Calculated properties

Q: What does r2SCAN+rVV10 give for CeYH2I4 [P-6m2]?
A: The average net Bader charge per Ce atom is 1.76 e, the average net Bader charge per Y atom is 1.94 e, the average net Bader charge per H atom is -0.63 e and the average net Bader charge per I atom is -0.61 e.

Q: What does r²SCAN give for Sr2Mg4Pt3 [P-62m]?
A: The average net Bader charge per Sr atom is 1.35 e, the average net Bader charge per Mg atom is 1.45 e and the average net Bader charge per Pt atom is -2.84 e.

Task: estimate the r²SCAN result for Sc2CuSb4 [P-4m2].
Answer: Fermi-level density of states g(E_F) in the presence of SOC 0.38 per eV per atom

Task: estimate the r2SCAN+rVV10 result for Au4InBi2Sb [I4/mmm].
Answer: V/N 23.9 Å^3/atom

Task: estimate the r²SCAN result for Mg2PdAu [P4/mmm].
Answer: optical absorption per unit volume of a small spherical particle in water between 400 and 700 nm 24 μm²/μm³ and optical absorption per unit volume of a small spherical particle in water between 700 and 1350 nm 1.9 μm²/μm³

Q: What does r²SCAN give for Zr3PdC [Cmcm]?
A: The single-crystal elastic constant C44 is 56.5 GPa, the single-crystal elastic constant C55 is 79.1 GPa and the single-crystal elastic constant C66 is 66.3 GPa.

Task: estimate the r²SCAN result for TaVGeC [P-6m2].
Answer: electronic DOS at the Fermi energy 0.39 per eV per atom

Q: What does r²SCAN give for La6MnSn2S14 [P3]?
A: The single-crystal elastic constant C11 is 101 GPa, the single-crystal elastic constant C12 is 36.5 GPa, the single-crystal elastic constant C13 is 48.1 GPa, the single-crystal elastic constant C33 is 70.2 GPa, the single-crystal elastic constant C44 is 35.8 GPa and the single-crystal elastic constant C14 is -2.9 GPa.

Q: What does r2SCAN+U give for Bi6FeP2O14F2 [C2/c]?
A: The electron effective mass m* is 0.57 mₑ.

Task: estimate the r²SCAN result for CuTeF6 [C2/c].
Answer: modulus of rigidity 19.4 GPa, Young's modulus of elasticity 48.1 GPa, Poisson's coefficient ν 0.24, crystal density 4.53 g/cm³, bulk modulus of elasticity 27.8 GPa and elastic anisotropy (universal index) 1.2

Task: estimate the HSE06 result for Sn2GeBr6 [P-3m1].
Answer: calculated smallest direct gap 2.44 eV, calculated fundamental gap including spin–orbit effects 2.40 eV and calculated SOC-corrected minimum direct gap 2.40 eV

Q: What does r²SCAN give for Mg3NpO6 [R-3]?
A: The nearest-neighbour Mg–O distance is 2.02 angstrom and the nearest-neighbour Np–O distance is 2.05 angstrom.

Q: What does r2SCAN+rVV10 give for C22H34O4 [P-1]?
A: The E_form is -0.21 eV per atom.

Task: estimate the r²SCAN result for BaSrCuGe2Si [Fmmm].
Answer: mean imaginary dielectric constant ε₂ due to interband transitions at wavelengths of 800 to 2500 nm 13

Task: estimate the r2SCAN+rVV10 result for C26H24Br2CuN4O8 [P-1].
Answer: spin splitting between the valence band edges 0.02 eV and E_CBM(opposite spin) − E_CBM 0.38 eV

Q: What does r2SCAN with spin–orbit coupling give for C9H5N3 [P21/c]?
A: The hole-band spin splitting is 0.00 meV, the linear spin-splitting coefficient for holes is 0.00 eV Å, the conduction-band spin splitting is 0.00 meV and the linear spin-splitting coefficient of the conduction band is 0.00 eV Å.

Q: What does r²SCAN give for MgZnTi2O6 [C2/c]?
A: The nearest-neighbour Ti–O distance is 1.76 angstrom, the nearest-neighbour Zn–O distance is 2.05 angstrom and the nearest-neighbour Mg–O distance is 2.08 angstrom.

Q: What does r²SCAN give for LaAg5Al2 [Immm]?
A: The occupation n_3p per Al atom is 2.5 and the Al 3p-band center vs. E_F (occupied states) is -2.66 eV.

Task: estimate the r²SCAN result for BaMg3Pd [Pm-3m].
Answer: occupation n_5p per Ba atom 6.0, Ba 5p-band center vs. E_F (occupied states) -14.11 eV, occupation n_4d per Pd atom 9.8 and Pd 4d-band center vs. E_F (occupied states) -3.30 eV

Q: What does HSE06 give for C2H8Cl2N4NiS2 [Cc]?
A: The calculated smallest direct gap is 3.24 eV.

Q: What does r²SCAN give for Pd4CuGaAs [P4/mmm]?
A: The CIELAB lightness L* is 81, the CIE 1976 a* coordinate is -3, the yellowness (b*) is 5 and the CIE 1976 a,b chroma is 6.

Q: What does r2SCAN+U give for CuMnFe4O8 [F-43m]?
A: The average net Bader charge per Cu atom is 1.12 e, the average net Bader charge per Mn atom is 1.55 e, the average net Bader charge per Fe atom is 1.90 e and the average net Bader charge per O atom is -1.28 e.

Task: estimate the r2SCAN+rVV10 result for CsBi3Se5 [Pnma].
Answer: V_zz(Cs) 9.47 ×10²¹ V/m², (V_xx − V_yy)/V_zz at the Cs site 0.52, size of the Cs NMR quadrupolar coupling C_Q 0.786 MHz and highest pure quadrupole resonance frequency of cesium 0.164 MHz

Q: What does r²SCAN give for FeRh2Ir [I4/mmm]?
A: The largest local spin moment inside an integration sphere is 3.30 Bohr magnetons.